Calculated properties

When a single Ir adatom at an A step (with a square microfacet) of fcc Co(111) is calculated with transition-state theory on r2SCAN+rVV10 with RPBE's prefactor (remark: this method missed its lab check on barriers), the hopping rate per path for step descent at 25 °C is 3e-10 s⁻¹, the hopping rate per path for step descent at 100 °C is 7.3e-06 s⁻¹, the hopping rate per path for step descent at 250 °C is 0.73 s⁻¹ and the hopping rate per path for step descent at 400 °C is 440 s⁻¹.

We ran transition-state theory on RPBE with r2SCAN+rVV10's prefactor on a single Mg adatom at a B step (with a triangular microfacet) of Cu(111) (remark: the same calculation in r2SCAN+rVV10 missed its lab check on barriers) and found that its hopping rate per path for step descent at 25 °C is 2.7e+06 s⁻¹, its hopping rate per path for step descent at 100 °C is 4.3e+07 s⁻¹, its hopping rate per path for step descent at 250 °C is 1e+09 s⁻¹ and its hopping rate per path for step descent at 400 °C is 5.7e+09 s⁻¹.

We ran transition-state theory on RPBE with PBEsol's prefactor on one In adatom at the triangular-microfaceted B step of the Pd(111) surface (remark: the same calculation in r2SCAN+rVV10 missed its lab check on barriers; the slab's magnetism may be an artefact) and found that its hopping rate per path for step descent at 25 °C is 9e+06 s⁻¹, its hopping rate per path for step descent at 100 °C is 9.9e+07 s⁻¹, its hopping rate per path for step descent at 250 °C is 1.5e+09 s⁻¹ and its hopping rate per path for step descent at 400 °C is 7e+09 s⁻¹.

We ran transition-state theory on RPBE with r2SCAN+rVV10's prefactor on the Bi monomer at an A step (square microfacet) on Zn(0001) (remark: the same calculation in r2SCAN+rVV10 missed its lab check on barriers; only a scale, as the barrier is under 3 kT) and found that its hopping rate per path for step descent at 25 °C is 2.3e+11 s⁻¹, its hopping rate per path for step descent at 100 °C is 3.4e+11 s⁻¹, its hopping rate per path for step descent at 250 °C is 5.1e+11 s⁻¹ and its hopping rate per path for step descent at 400 °C is 6.3e+11 s⁻¹.

We ran transition-state theory on RPBE with PBEsol's prefactor on a single Zr adatom at an A step (with a square microfacet) of Pt(111) (remark: the same calculation in r2SCAN+rVV10 missed its lab check on barriers; the adatom is metastable, as it's lower once it enters or rearranges the surface) and found that its hopping rate per path for step descent at 25 °C is 0.0012 s⁻¹, its hopping rate per path for step descent at 100 °C is 1.4 s⁻¹, its hopping rate per path for step descent at 250 °C is 4600 s⁻¹ and its hopping rate per path for step descent at 400 °C is 400000 s⁻¹.

We ran transition-state theory on RPBE with PBEsol's prefactor on the Ag monomer at an A step (square microfacet) on Hf(0001) (remark: the same calculation in r2SCAN+rVV10 missed its lab check on barriers; the slab's magnetism may be an artefact) and found that its hopping rate per path for step descent at 25 °C is 96000 s⁻¹, its hopping rate per path for step descent at 100 °C is 2.7e+06 s⁻¹, its hopping rate per path for step descent at 250 °C is 1.2e+08 s⁻¹ and its hopping rate per path for step descent at 400 °C is 9.6e+08 s⁻¹.

When a single Ni adatom at a densely packed step edge of Au(100) is calculated with transition-state theory on RPBE with r2SCAN+rVV10's prefactor (remark: the same calculation in r2SCAN+rVV10 missed its lab check on barriers), the hopping rate per path for step descent at 25 °C is 2.4e-05 s⁻¹, the hopping rate per path for step descent at 100 °C is 0.072 s⁻¹, the hopping rate per path for step descent at 250 °C is 660 s⁻¹ and the hopping rate per path for step descent at 400 °C is 100000 s⁻¹.

We ran transition-state theory on RPBE with PBEsol's prefactor on a single Hf adatom at a densely packed step edge of Rh(100) (remark: the same calculation in r2SCAN+rVV10 missed its lab check on barriers) and found that its hopping rate per path for step descent at 25 °C is 5.1e-15 s⁻¹, its hopping rate per path for step descent at 100 °C is 1.1e-09 s⁻¹, its hopping rate per path for step descent at 250 °C is 0.0013 s⁻¹ and its hopping rate per path for step descent at 400 °C is 3.1 s⁻¹.